Calculated properties

Pd2Si (P-62m, #189), diffusion of interstitial Al / optB86b-vdW on r2SCAN geometries (remark: not checked against measurements; a lower path may be missing) / E_m along [001]: 3.32 eV / E_m (3D), upper bound: 3.48 eV / transition-state solution energy of Al, highest saddle, vs. elemental bulk Al: 2.69 eV
reaction TaCp(CO)2* → Ta(CO)2* + (Cp)* on N-terminated ε-TaN(10-11) / rev-vdW-DF2 (remark: this method puts whole depositions too far uphill; a pose with a barely broken bond is lower) / Δ_rE for separately adsorbed species: 0.00 eV
zinc-blende GaP (F-43m), Ru on Ga's site, charge -1, spin 1, about C3v symmetry, nucleus: P with 1 Ru at 2.30 Å and 3 Ga at 2.33 to 2.37 Å, 2.3 Å from the atom with the most spin, mean of 3 alike / hybrid DFT (HSE06) (remark: the ground state is unsure; the isotropic part lacks core polarization) / smallest-magnitude principal value of the ³¹P hyperfine tensor: 41.2 MHz / intermediate-magnitude principal value of the ³¹P hyperfine tensor: 42.5 MHz / ³¹P principal hyperfine coupling constant (largest in magnitude): 70.6 MHz
amorphous oxide with a metal composition of In:Ga:Zn = 1:3:6, O atom (bonded to 1 Ga and 2 Zn; 3.29 Å from the defect) at an O vacancy holding one H (charge +1; as H on metal; the missing O was bonded to 4 Zn; nearest metals Zn at 2.0 Å, Zn at 2.0 Å, Zn at 2.9 Å, Zn at 2.9 Å and Zn at 3.3 Å) / HSE06 on r2SCAN geometries (remark: such values missed their lab check; a learned potential made the glass) / NQCC C_Q for ¹⁷O: 3.39 MHz